{"compound": "ScAl5N6", "space_group": "P-4m2", "method": "PET-MAD-S 1.6 (machine-learned potential)", "energy of formation [eV/atom]": -1.64}
{"compound": "AgGaSe2", "space_group": "P3m1", "method": "DFT (PBEsol)", "energy of formation [eV/atom]": -0.28, "measured": "AgGaSe2 (I-42d): formation enthalpy = -239.4 kJ/mol (298 K, EMF)"}
{"compound": "La2Ni3Si", "space_group": "P-6m2", "method": "HSE06 hybrid DFT", "remark": "doubtful: it includes the strain energy of another functional's geometry", "energy of formation [eV/atom]": -0.49}
{"compound": "CsRbAl2S4", "space_group": "C2", "method": "DFT (PBEsol)", "energy of formation [eV/atom]": -1.33}
{"compound": "Ti2RhPtIn2", "space_group": "P-6m2", "method": "SevenNet-l3i5 (machine-learned potential)", "energy of formation [eV/atom]": -0.52}
{"compound": "chromatite (CaCrO4)", "method": "r2SCAN meta-GGA", "energy of formation [eV/atom]": -2.47, "measured": "formation enthalpy = -1379 kJ/mol (tetragonal)"}
{"compound": "Si2Te3S", "space_group": "C2", "method": "DFT-LDA", "energy of formation [eV/atom]": -0.15}
{"compound": "tetragonal LaVO4", "space_group": "I41/amd", "method": "LAK", "remark": "doubtful: it includes the strain energy of another functional's geometry", "energy of formation [eV/atom]": -3.39}
{"compound": "Zr2Zn2AlIn3", "space_group": "Fmmm", "method": "r2SCAN meta-GGA", "energy of formation [eV/atom]": -0.37}
{"compound": "NiB4", "space_group": "R-3m", "method": "DFT (PBEsol)", "energy of formation [eV/atom]": -0.06}
{"compound": "Zr3Sn", "space_group": "P63/mmc", "method": "DFT-LDA", "energy of formation [eV/atom]": -0.44}
{"compound": "Rb3LaCl6", "space_group": "C2/m", "method": "SevenNet-0 (machine-learned potential)", "energy of formation [eV/atom]": -2.24}